| Formula | Symmetry | System | Functional | Remark | Result |
|---|---|---|---|---|---|
| atomic P on the TiN(100) surface | - | 1.4 P/nm², most stable site | rev-vdW-DF2 | this method missed its lab check on pure metals | adsorption energy (P taken from gaseous PH3 minus 3/2 H2, negative if exothermic) -0.24 eV |
| AlN (P63mc) with C on 2.78% of the Al sites (1.3×10²¹ cm⁻³) | - | periodic array of neutral dopants, at the undoped r2SCAN lattice, site symmetry m, no spin-orbit coupling | TASK on r2SCAN geometries | not checked against measurements | shift of the valence band edge on doping (aligned at the host's cores) 0.058 eV; spectral weight kept by the valence band edge 79 %; share of the valence band edge on C 0.1 %; spin splitting of the valence band edge (minority minus majority) 0.004 eV; shift of the conduction band edge on doping (aligned at the host's cores) -0.255 eV; spectral weight kept by the conduction band edge 62 % |
| the reaction cyclo[CH(SiI3)CHCHCHCH]* → cyclo[CH(SiI2)CHCHCHCH]* + I* on Co/Si-terminated CoSi2(110) | - | - | optB88-vdW//rev-vdW-DF2 | not checked against measurements | reaction energy (each species adsorbed separately) -1.39 eV |
| amorphous Ga-Zn-O with Ga:Zn = 2:1 | - | O atom (neighbours Ga at 1.85 Å (which has 5 O), Zn at 1.89 Å (4 O), Ga at 1.97 Å (4 O); 2.52 Å from the defect) at an O vacancy holding one H (charge +1; as H on metal; the missing O was bonded to 2 Ga and 1 Zn; nearest metals Ga at 1.6 Å, Zn at 1.9 Å, Ga at 2.1 Å, Zn at 3.4 Å and Zn at 3.7 Å) | HSE06 ΔSCF on r2SCAN geometries | not checked against measurements; a learned potential made the glass; without the cell's charged background, about 0.2 eV higher per unit of positive charge | core-level O 1s binding-energy shift (relative to its element's mean in the defect-free film) -0.89 eV |
| non-crystalline Si2N2O with 1.7 NH2, 3.4 OH and 3.4 NH terminations per nm² | - | O atom (in HO2; bonded to O, and to Si of the surface) of the adsorbed product of the step NH2* + H2O2 → OOH* + NH3, adsorbate coverage of 0.85 per nm² | r2SCAN ΔSCF on r2SCAN+rVV10 geometries | not checked against measurements; one small patch, and a learned potential made the glass; the surface is metastable, as it has a lower form; the product may have lower forms | initial-state part of the O 1s shift (relative to O bonded to H and O in gaseous H2O2) -0.41 eV |
| bare molybdenum (110) substrate | - | band of the rock of CH3 bonded to C (mixed with the C-C stretch of CH3 bonded to C; the highest in wavenumber of 8 such; 2 modes per cell) at the reacting site after the step SiH3(NiPr2) → SiH3* + NiPr2*, A_cell = 1.1 nm² | r2SCAN+rVV10 | not checked against measurements; the product may have lower forms | infrared intensity (per cell, field normal to the surface) 6.8 km/mol |
| shorted capacitor of polar (Pca21) Hf0.5Zr0.5O2 (001) on Ti-ended TiN(111) and under Nb-ended NbN(111) | - | 8 cation planes thick, ordered alloy, rock-salt TiN and rock-salt NbN strained to fit the film, abrupt single-domain model, polarization counted from cubic fluorite, polarized toward the top interface | r2SCAN+rVV10 | not checked against measurements; an electrode reconstructed | out-of-plane zero-field polarization of the structure in the film's middle (counted from cubic fluorite) 49.3 μC/cm²; electric displacement field in the film's middle 47.9 μC/cm²; out-of-plane strain in the film's middle (relative to the bulk at the same in-plane lattice) 0.1 % |
| gas-phase abstraction Nb((CH3)3CN)(N(CH3)2)3 + CH3 → Nb(CH3C(CH2)(CH3)N)(N(CH3)2)3 + CH4 | - | - | transition-state theory with Eckart tunneling on PW6B95-D3(BJ)//ωB97X-D3(BJ) | not checked against measurements | log10 of the rate constant in cm³ molecule⁻¹ s⁻¹ (100 °C, high-pressure limit) -18.1; log10 of the rate constant in cm³ molecule⁻¹ s⁻¹ (200 °C, high-pressure limit) -17.2; log10 of the rate constant in cm³ molecule⁻¹ s⁻¹ (300 °C, high-pressure limit) -16.4; log10 of the rate constant in cm³ molecule⁻¹ s⁻¹ (400 °C, high-pressure limit) -15.9 |
| interstitial O in amorphous Ga-Zn-O with an Ga/Zn atomic ratio of 5/1 | - | site hosting a peroxide anion at net defect charge 0, cation–O distances 1.98 Å (Ga) and 2.02 Å (Zn) for one atom, 1.89 Å (Ga) and 2.06 Å (Zn) for the other | DD-PBE0 | a learned potential made the glass; not checked against measurements, and a related check on crystals missed; a single hole may be bound too weakly; one site in one model | transition level below conduction band (-1/-2) 2.56 eV; transition level above valence band (-1/-2) 2.15 eV |
| Mg-doped polar orthorhombic Hf0.25Zr0.75O2 (Pca2₁) with Mg on 6.25% of cation sites and charge-compensating vacancies on 3.12% of O sites | - | mechanically free, single Zr23Hf7Mg2O62 SQS, monodomain, long axis as 1, polarization as 3, sign of P taken from the fluorite reference | HSE06 | not checked against measurements | elastic constant C11 333 GPa; elastic constant C22 387 GPa; elastic constant C33 396 GPa; elastic constant C23 129 GPa; elastic constant C13 97 GPa; elastic constant C12 129 GPa |
| MgZn3Se4 | P-43m | Ga substitutional on Zn, ordered alloy | DD-RSH-CAM | a lower state may be missing; a further charge may be stable; this method missed its lab check | highest stable charge 1 e; lowest stable charge -1 e |
| cubic Y2O3 | Ia-3 | Ge on Y's site next to Si on Y's site, charge +1, spin 1/2, on the Y site with 6 O at a mean 2.28 Å and the Y site with 6 O at a mean 2.28 Å, about C1 symmetry, nucleus: O with 3 Y at 2.17 to 2.24 Å, 2.59 Å from the atom with the most spin, the higher in isotropic coupling's size of 2 such | r2SCAN on HSE06 geometries | this charge is never the stable one | quadrupole coupling eQVzz/h of ¹⁷O -2.21 MHz; net spin on the atom (in its Voronoi cell) 0.085 electrons |
| gas-phase abstraction SiH(N(CH3)2)3 + CH3 → SiH(N(CH2)(CH3))(N(CH3)2)2 + CH4 | - | - | PW6B95-D3(BJ)//ωB97X-D3(BJ) | - | reaction enthalpy at 298 K -65.8 kJ/mol |
| fluorinated β-phase Ga2O3(010) with 11.6 F per square nanometre | - | ligand transfer F* + Zn(CH3)2 → CH3* + ZnF(CH3), which hands CH3 to a top Ga atom (originally bonded to 3 F and 2 O), A = 1.37 nm² per surface cell | r2SCAN+rVV10 | not checked against measurements; the product has a lower form; the surface is metastable, as it has a lower form | reaction energy (from the separated reactants to the separated products) 0.56 eV; desorption energy of the gaseous product 2.41 eV |
| dissociation of adsorbed Zr(CH3)2 into adsorbed Zr(CH3) and CH3 on the Al-terminated (110) surface of D0₂₃ ZrAl3 | - | - | harmonic transition-state theory on r2SCAN+rVV10//rev-vdW-DF2 | the same calculation in rev-vdW-DF2 missed its lab check on barriers; the saddle has no imaginary mode on a rigid slab | log10 of the forward rate constant in s⁻¹ (200 °C) 2.8; log10 of the forward rate constant in s⁻¹ (300 °C) 4.8; log10 of the forward rate constant in s⁻¹ (400 °C) 6.3; log10 of the backward rate constant in s⁻¹ (300 °C, per site at unit coverages) 7.4 |
| WO2Cl2 + BBr3 → WO2BrCl + BBr2Cl (gas-phase ligand exchange) | - | - | ωB97X-D3(BJ) | - | transition-state entropy at 298 K and 1 bar (relative to the separated reactants, singlet path, step 1 of 2) -174.4 J/(mol K); zero-point contribution to the transition-state enthalpy (relative to the separated reactants, singlet path, step 1 of 2) 0.9 kJ/mol |
| clean monoclinic HfO2(001) surface | - | surface Hf atom (bonded to 5 O, and to O of the adsorbate; 0.8 Å below the adsorbate-free surface's top heavy atom) beside intact adsorbed N2O, adsorbate coverage of 0.95 per nm² | HSE06 ΔSCF on r2SCAN+rVV10 geometries | its lab check passed, but had no case like this; the surface is metastable, as it has a lower form; less sure for a transition metal in a compound | core-level Hf 4f7/2 binding-energy shift (relative to the substrate's own line) 0.08 eV |
| InGaZnO4 (space group R3m) with 6.25% La substitution on the Zn sublattice (7.7×10²⁰ cm⁻³) | - | crystalline, Ga and Zn in distinct layers, ordered neutral dopants, lattice constants fixed at pristine r2SCAN values, SOC neglected | LAK on r2SCAN geometries | not checked against measurements | shift of the valence band edge on doping (aligned at the host's cores) -0.082 eV; spectral weight kept by the valence band edge 86 %; share of the valence band edge on La 0.1 %; shift of the conduction band edge on doping (aligned at the host's cores) 0.032 eV; spectral weight kept by the conduction band edge 96 %; share of the conduction band edge on La 0.4 % |
| CH3CHOH adsorbed on Ru(0001) precovered with 5.9 CH3 per nm² | - | 1.02 nm² cell | r2SCAN+rVV10//rev-vdW-DF2 | the same calculation in rev-vdW-DF2 missed its lab check on clean surfaces | formation energy (against CH4(g), H2O(g) and H2(g)) 1.80 eV; change in adsorption energy from the clean surface (positive if weaker) 0.56 eV |
| gaseous SnMe3(Me-amd) | - | name: (N,N'-dimethylacetamidinato)trimethyltin | G0W0@ωB97X-D3(BJ)//ωB97X-D3(BJ) | not checked against measurements | binding energy of occupied level 20 (counted from the highest, with levels of like energy grouped) 22.7 eV; binding energy of occupied level 21 (counted from the highest, with levels of like energy grouped) 23.5 eV; binding energy of occupied level 22 (counted from the highest, with levels of like energy grouped) 26.4 eV; binding energy of occupied level 23 (counted from the highest, with levels of like energy grouped) 28.7 eV |
| polar orthorhombic (Pca21) ZrO2 with Al on 6.25% of the cation sites and Ta on 6.25% of the cation sites | - | clamped to the polar phase's (001) plane at 0% biaxial strain, in its own lowest orientation, one quasi-random Zr28Al2Ta2O64 cell | PBEsol | not checked against measurements | shortest edge of the pseudocubic cell 5.012 Å; middle edge of the pseudocubic cell 5.046 Å; longest edge of the pseudocubic cell 5.257 Å |
| copper dialuminide | I4/mcm | C16-type structure, fully relaxed shear deformation in the (011)[11-1] system | r²SCAN | - | true shear stress (at 14% shear strain) 6.42 GPa; true shear stress (at 17.5% shear strain) 7.73 GPa; true shear stress (at 21% shear strain) 8.66 GPa; true shear stress (at 22.6% shear strain) 8.81 GPa; true shear stress (at 24.5% shear strain) 8.61 GPa; true shear stress (at 28% shear strain) 7.34 GPa |
| CH3CH2I adsorbed on Rh(111) precovered with 1.3 hfac per nm² | - | 1.57 nm² cell, hfac: hexafluoroacetylacetonate | rev-vdW-DF2 | this method missed its lab check on clean surfaces | adsorption energy (negative if bound) -1.60 eV |
| hydroxylated (001) face of anatase-phase TiO2 bearing 4.7 terminal OH groups per square nanometer | - | Cl atom (bonded to Si, and to Ti of the surface; accepting an H bond from O; one of 2 alike) of intact adsorbed Si(nPr)Cl3, adsorbate coverage of 0.78 per nm² | PBEsol ΔSCF on r2SCAN+rVV10 geometries | its lab check passed, but had no case like this; the real surface's full reconstruction is left out | core-level Cl 2p3/2 binding energy (from the vacuum level of the adsorbate-free surface, calibrated to one measured line) 204.43 eV |
| amorphous Ga-Zn-O with Ga:Zn = 1:2 | - | Zn atom (with a share of the trapped electrons; neighbours O at 1.96, 2.03 and 2.06 Å; nearest metal Zn at 2.40 Å; 1.92 Å from the defect) at an O vacancy holding one H (charge -1; as H on metal; the missing O was bonded to 1 Ga and 3 Zn; nearest metals Zn at 1.8 Å, Zn at 1.9 Å, Zn at 1.9 Å, Ga at 2.3 Å and Zn at 3.2 Å) | r2SCAN ΔSCF | not checked against measurements; a learned potential made the glass; metals trap two of the electrons, and in HSE06 such forms are almost never as stable as charge +1; without the cell's charged background, about 0.2 eV higher per unit of positive charge | core-level Zn 2p binding-energy shift (relative to its element's mean in the defect-free film) -0.20 eV |
| alpha-quartz silica | P3_221 | H in an interstitial position complexed with an O-site vacancy, spin magnetic moments of 0 and 1 μB in charge states +1 and 0, respectively | HSE06 | one charge is never the lowest (negative U); one vibration describes it poorly; from an extrapolated curve; such barriers missed their lab check, and real ones can be far lower | classical capture barrier from the configuration-coordinate curves (electron capture at charge +1) 0.11 eV; Marcus capture barrier (electron capture at charge +1) 0.03 eV |
| reaction NiCp(NO)(g) + 11 O3(g) → Ni(s) + 5 CO2(g) + 3/2 H2(g) + NO(g) + 11 O2(g) + H2O(g) | - | - | optB88-vdW//rev-vdW-DF2 | this method missed its lab check, putting depositions too far uphill | electronic reaction energy -36.91 eV; reaction free energy with each gas at 1 bar (200 °C) -42.01 eV; reaction free energy with each gas at 1 bar (300 °C) -43.06 eV; reaction free energy with each gas at 1 bar (400 °C) -44.09 eV |
| freestanding (001)-oriented monoclinic HfO2 (P21/c) thin film with a thickness of 6 cation layers | - | unpassivated slab, 2×1 in-plane supercell, 1 Y in place of Hf and 1 H interstitial per 53 Å², dopants in the second cation plane | LDA on r2SCAN+rVV10 geometries | the same calculation in r2SCAN+rVV10 missed its lab check; includes a move of the H to the surface | segregation energy from the film's middle (negative if favorable) -0.958 eV per Y |
| α-AlF3(01-12) with a single AlF3 ad-unit | - | reaction Al(CF3COO)2* + F* + CF3COOH(g) → Al(CF3COO)3* + HF(g) at the added Al atom (originally bonded to 5 F), A = 1.92 nm² per surface cell | HSE06-D3(BJ)//r2SCAN+rVV10 | not checked against measurements; a state may be metastable | reaction energy of the ligand's uptake 0.15 eV |
| cubic BN (F-43m) with Be on 1.56% of the B sites (1.3×10²¹ cm⁻³) | - | periodic array of neutral dopants, at the undoped r2SCAN lattice, no spin-orbit coupling | LAK on r2SCAN geometries | not checked against measurements | Fermi level below the valence band edge (undoped host with as many holes in jellium) 0.207 eV |
| clean (10-10) surface of GaN | - | reaction NH2N(CH3)2(g) → NH2* + N(CH3)2* (dissociative adsorption; NH2 goes to the N atom and N(CH3)2 to the Ga atom) at two top atoms that face each other across a trough (bare Ga and bare N), lateral cell area of 1.32 nm² | RPBE//r2SCAN+rVV10 | not checked against measurements | adsorption energy before reaction (negative if bound) -1.05 eV; reaction energy (from the separated reactants to the product) -0.33 eV |
| ScAl7N8 | Cm | Re on Al's site, an ordered alloy, on the 2a site with 4 N neighbours at a mean 1.91 Å, with the pure elements as reservoirs | HSE06 | a hybrid suits this metal reservoir poorly; not checked against measurements | formation energy with Fermi level at valence band top (charge 0) 6.39 eV; formation energy with Fermi level at valence band top (charge -1) 10.36 eV; formation energy with Fermi level at valence band top (charge -2) 15.02 eV; formation energy with Fermi level at valence band top (charge -3) 20.21 eV |